{"formula": "non-crystalline InGaZnO4", "case": "O atom (bonded to 1 In, 1 Ga and 1 Zn at 1.91 to 2.01 Å), defect-free, quenched sample 2", "xc": "LAK on r2SCAN geometries", "remark": "such values missed their lab check; a learned potential made the glass", "quadrupole coupling C_Q of ¹⁷O [MHz]": 4.26}
{"formula": "gas-phase dissociation tBuCHO → (CH3)3CCO + H", "case": "parent molecule: 2,2-dimethylpropanal", "xc": "PBE0-D3(BJ)//ωB97X-D3(BJ)", "remark": "not checked against measurements", "bond dissociation energy at 0 K [eV]": 3.65}
{"formula": "amorphous 2:2:1 indium-gallium-zinc oxide", "case": "O atom (bonded to 1 In and 2 Ga at 1.81 to 2.12 Å), defect-free, quenched sample 2", "xc": "LAK on r2SCAN geometries", "remark": "such values missed their lab check; a learned potential made the glass", "quadrupole coupling C_Q of ¹⁷O [MHz]": -3.98}
{"formula": "amorphous HfO2 with 6.7 OH/nm²", "case": "reaction HfCpCl3 → Hf(C5H5)Cl2* + Cl* (HfCpCl3 = trichloro(cyclopentadienyl)hafnium), 1.19 nm² cell, gas at 10 Pa", "xc": "transition-state theory on ωB97M-V//r2SCAN+rVV10", "remark": "r2SCAN+rVV10 missed its lab check on sticking probabilities; one patch of a glass that a learned potential made; the product can fall back, so it assumes a further step that takes 1 s", "log10 of the net rate per site in s⁻¹, ignoring competing reactions (150 °C)": -3.8, "log10 of the net rate per site in s⁻¹, ignoring competing reactions (250 °C)": -3.1, "log10 of the net rate per site in s⁻¹, ignoring competing reactions (350 °C)": -2.7, "log10 of the net rate per site in s⁻¹, ignoring competing reactions (450 °C)": -2.4}
{"formula": "the gas-phase dissociative electron attachment e⁻ + MoCl5(NHMe2) → MoCl4(NHMe2) + Cl⁻", "xc": "B2GP-PLYP-D3(BJ)//ωB97X-D3(BJ)", "remark": "not checked against measurements", "thermochemical threshold energy at 0 K [eV]": -1.54}
{"formula": "single tungsten atom on the (111) face of rhodium", "xc": "RPBE", "remark": "the same calculation in r2SCAN+rVV10 missed its lab check on metal adatoms", "adsorption energy from the free atom (negative if bound) [eV]": -5.911}
{"formula": "clean Ru(0001)", "case": "reaction [C3H7O]* + Hf(NMe2)4 → NMe2* + [C3H7O]Hf(NMe2)3 (Hf(NMe2)4 = tetrakis(dimethylamido)hafnium) at a full inhibitor layer of isopropanol (bound by iPrOH → C3H7O* + ½ H2; 3.8 per nm²), 1.57 nm² cell", "xc": "r2SCAN+rVV10", "reacting Hf-O distance at the transition state [Å]": 2.01, "reacting Hf-N distance at the transition state [Å]": 2.40, "reacting N-Ru distance at the transition state [Å]": 3.15}
{"formula": "Al2Ti", "sg": "Cmmm", "case": "Ti randomly substituted for Al, 6.2 per 100 lattice sites, or 9% of the Al sites", "xc": "DFT (PBEsol)", "typical distance from Ti to the nearest Ti [Å]": 2.82, "typical distance from Ti to the nearest Al [Å]": 2.73, "typical distance from Al to the nearest Al [Å]": 2.75}